Computed values

With rev-vdW-DF2, we obtain for one As atom filling a single Si vacancy 2.5 Å beneath the Ni/Si-terminated (111) facet of NiSi (cell edges b₀ < a₀ < c₀) a height of the arsenic atom over the uppermost atoms of the pristine surface of -2.43 angstrom, a distance of As from the ideal lattice position of 0.04 angstrom, a nearest-neighbor As–Ni distance of 2.29 angstrom, a nearest-neighbor As–Si distance of 2.73 angstrom, an As Bader charge of -0.03 e and a maximum host-atom displacement of 0.10 angstrom.

Calculations on SiCl3* dissociation into SiCl2* + Cl* on ScSi(010) (Sc/Si termination, c < a < b setting) with r2SCAN+rVV10//rev-vdW-DF2 (remark: the same calculation in rev-vdW-DF2 missed its lab check; the program warned about an electronic state; the saddle has no imaginary mode on a rigid slab; the barrier may be too low, as DFT didn't follow the whole path) yield an activation energy from the adsorbed reactant of 0.01 eV.

With rev-vdW-DF2, we obtain for the CCHCO adsorbate on Ir(111) (remark: this method missed its lab check) an E_form (ref. CH4(g), H2O(g), H2(g)) of 3.51 eV.

Calculations on one NH3 molecule in low-density a-SiO2 (at the minimum-energy site of one simulation cell, centre 2.16 Å from the closest atom of the guest-free glass, closest contact N···Si = 1.90 Å) with PBE0-D3(BJ) on r2SCAN+rVV10 geometries (remark: not checked against measurements; the glass is a bond-switching model) yield a solution energy (relative to the free gas, negative if bound) of -0.75 eV.

With r2SCAN + spin-orbit coupling, we obtain for HfNi4As2 [P4_2/mnm, No. 136] (geometry optimized at the r²SCAN level) a Fermi velocity averaged over the Fermi surface of 2.78 ×10⁵ m/s.

With ωB97M-V//r2SCAN+rVV10, we obtain for the reaction SnH3* + F* → Sn vacancy + SnH3F(g) at a top Sn atom (originally bonded to 5 O and 1 F) on fluorinated (110) surface of rutile SnO2 bearing 9.3 F atoms per nm² (1.29 nm^2 surface supercell) (remark: not checked against measurements; a state may be metastable; sensitive to the slab's thickness) a desorption energy (E_des) of the etch product of 1.78 eV.

Calculations on the reaction Ti(CH3CH(CH3)O)4(NH3)* → Ti(CH3CH(CH3)O)4(NH2)* + H* on N/Ti-terminated TiN(100) with optB88-vdW//rev-vdW-DF2 (remark: this method puts whole depositions too far uphill) yield a reaction energy E_rxn, non-interacting separate adsorbates of -0.05 eV.

Calculations on the gas-phase dissociative electron attachment e⁻ + Mo(NtBu)2Cl2 → Mo(NtBu)2Cl⁻ + Cl with r2SCAN-D4//ωB97X-D3(BJ) (remark: not checked against measurements) yield a thermochemical onset at 0 K of 2.88 eV.